Simulation summary

At the r²SCAN with semicore states level, an O atom (bonded to 1 In and 2 Ga at 1.87 to 2.20 Å) in amorphous InGaZnO4 of low density (5.53 g/cm³) (defect-free, quenched sample 6) (remark: such values missed their lab check; a learned potential made the glass) shows a ¹⁷O quadrupole coupling C_Q (eQV_zz/h) of 6.06 MHz.